Within ωB97M-V//ωB97X-D3(BJ), the gas-phase reaction VCl4 + CH3OH → V(CH3O)Cl3 + HCl is found to have a Eckart tunneling factor at the highest transition state (100 °C) of 1.7, a Eckart tunneling factor at the highest transition state (200 °C) of 1.4, a Eckart tunneling factor at the highest transition state (300 °C) of 1.3 and a Eckart tunneling factor at the highest transition state (400 °C) of 1.2.
Within ωB97M-V//ωB97X-D3(BJ), the CpMo(CO)2(allyl) + GeH4 → CpMo(CO)2H + GeH3CH2CHCH2 exchange in the gas phase is found to have a Eckart tunneling factor at the highest transition state (100 °C) of 1, a Eckart tunneling factor at the highest transition state (200 °C) of 1, a Eckart tunneling factor at the highest transition state (300 °C) of 1 and a Eckart tunneling factor at the highest transition state (400 °C) of 1.
Within ωB97M-V//ωB97X-D3(BJ), the gas-phase reaction WOCl2I2 + HI → WOClI3 + HCl is found to have a Eckart tunneling factor at the highest transition state (100 °C) of 1.1, a Eckart tunneling factor at the highest transition state (200 °C) of 1.1, a Eckart tunneling factor at the highest transition state (300 °C) of 1 and a Eckart tunneling factor at the highest transition state (400 °C) of 1.
Within ωB97M-V//ωB97X-D3(BJ), the gas-phase oxidative addition Pt(CH3)2(cod) + H2S → PtH(CH3)2(cod)(SH) (cod: 1,5-cyclooctadiene) is found to have a Eckart tunneling factor at the highest transition state (100 °C) of 1.1, a Eckart tunneling factor at the highest transition state (200 °C) of 1, a Eckart tunneling factor at the highest transition state (300 °C) of 1 and a Eckart tunneling factor at the highest transition state (400 °C) of 1.
the gas-phase ligand swap Hf(N(CH3)2)4 + SiH2I2 → Hf(N(CH3)2)3I + SiH2IN(CH3)2 was studied in ωB97M-V//ωB97X-D3(BJ), where its Eckart tunneling factor at the highest transition state (100 °C) equals 1, its Eckart tunneling factor at the highest transition state (200 °C) equals 1, its Eckart tunneling factor at the highest transition state (300 °C) equals 1 and its Eckart tunneling factor at the highest transition state (400 °C) equals 1.
the gas-phase abstraction Ru(cymene)(tmm) + F → Ru(cyclo[C(C(CH3)2)CHCHC(CH3)CHCH])(tmm) + HF (cymene: p-cymene, tmm: trimethylenemethane) was studied in ωB97M-V//ωB97X-D3(BJ), where its Eckart tunneling factor at the highest transition state (100 °C) equals 1, its Eckart tunneling factor at the highest transition state (200 °C) equals 1, its Eckart tunneling factor at the highest transition state (300 °C) equals 1 and its Eckart tunneling factor at the highest transition state (400 °C) equals 1.
Within ωB97M-V//ωB97X-D3(BJ), the gas-phase protolysis NbCl5 + CH3SH → Nb(CH3S)Cl4 + HCl is found to have a Eckart tunneling factor at the highest transition state (100 °C) of 1.2, a Eckart tunneling factor at the highest transition state (200 °C) of 1.1, a Eckart tunneling factor at the highest transition state (300 °C) of 1.1 and a Eckart tunneling factor at the highest transition state (400 °C) of 1.1.
the vapor-phase protonolysis CpRh(η⁴-C4H6) + CH3SH → Rh(CH2CHCHCH2)(CH3S) + CpH was studied in ωB97M-V//ωB97X-D3(BJ), where its Eckart tunneling factor at the highest transition state (100 °C) equals 1, its Eckart tunneling factor at the highest transition state (200 °C) equals 1, its Eckart tunneling factor at the highest transition state (300 °C) equals 1 and its Eckart tunneling factor at the highest transition state (400 °C) equals 1.
Within ωB97M-V//ωB97X-D3(BJ), PtCl2(CO) + Cl2 → PtCl4(CO) (gas phase, oxidative addition) (remark: spin-contaminated) is found to have a Eckart tunneling factor at the highest transition state (100 °C) of 1.1, a Eckart tunneling factor at the highest transition state (200 °C) of 1.1, a Eckart tunneling factor at the highest transition state (300 °C) of 1.1 and a Eckart tunneling factor at the highest transition state (400 °C) of 1.
the gas-phase reaction InHCl2 + H2 → InH2Cl + HCl was studied in ωB97M-V//ωB97X-D3(BJ), where its Eckart tunneling factor at the highest transition state (100 °C) equals 2.4, its Eckart tunneling factor at the highest transition state (200 °C) equals 1.7, its Eckart tunneling factor at the highest transition state (300 °C) equals 1.4 and its Eckart tunneling factor at the highest transition state (400 °C) equals 1.3.
Within ωB97M-V//ωB97X-D3(BJ), the ligand redistribution Ta(CH3O)2(CH3)3(g) + Al(CH3)3(g) → Ta(CH3O)(CH3)4(g) + Al(CH3O)(CH3)2(g) is found to have a Eckart tunneling factor at the highest transition state (100 °C) of 1, a Eckart tunneling factor at the highest transition state (200 °C) of 1, a Eckart tunneling factor at the highest transition state (300 °C) of 1 and a Eckart tunneling factor at the highest transition state (400 °C) of 1.
the gas-phase oxidative addition Rh(EtCp) + HF → RhH(EtCp)F was studied in ωB97M-V//ωB97X-D3(BJ), where its Eckart tunneling factor at the highest transition state (100 °C, singlet path) equals 1.6, its Eckart tunneling factor at the highest transition state (200 °C, singlet path) equals 1.4, its Eckart tunneling factor at the highest transition state (300 °C, singlet path) equals 1.2 and its Eckart tunneling factor at the highest transition state (400 °C, singlet path) equals 1.2.
Within ωB97M-V//ωB97X-D3(BJ), the gas-phase oxidative addition Rh(EtCp)(CO) + HF → RhH(EtCp)F(CO) is found to have a Eckart tunneling factor at the highest transition state (100 °C) of 2.1, a Eckart tunneling factor at the highest transition state (200 °C) of 1.6, a Eckart tunneling factor at the highest transition state (300 °C) of 1.4 and a Eckart tunneling factor at the highest transition state (400 °C) of 1.3.
the gas-phase abstraction Si(CH3)4 + O → Si(CH2)(CH3)3 + OH was studied in ωB97M-V//ωB97X-D3(BJ), where its Eckart tunneling factor at the highest transition state (100 °C) equals 3.9, its Eckart tunneling factor at the highest transition state (200 °C) equals 2.4, its Eckart tunneling factor at the highest transition state (300 °C) equals 1.9 and its Eckart tunneling factor at the highest transition state (400 °C) equals 1.6.
Within ωB97M-V//ωB97X-D3(BJ), the gas-phase protolysis IrCl3 + H2O2 → Ir(OOH)Cl2 + HCl is found to have a Eckart tunneling factor at the highest transition state (100 °C) of 1, a Eckart tunneling factor at the highest transition state (200 °C) of 1, a Eckart tunneling factor at the highest transition state (300 °C) of 1 and a Eckart tunneling factor at the highest transition state (400 °C) of 1.
the gas-phase ligand exchange MoO2(acac)2 + Al(CH3)2Cl → MoO2(acac)Cl + Al(acac)(CH3)2 (acac: acetylacetonate) was studied in ωB97M-V//ωB97X-D3(BJ), where its Eckart tunneling factor at the highest transition state (100 °C) equals 1, its Eckart tunneling factor at the highest transition state (200 °C) equals 1, its Eckart tunneling factor at the highest transition state (300 °C) equals 1 and its Eckart tunneling factor at the highest transition state (400 °C) equals 1.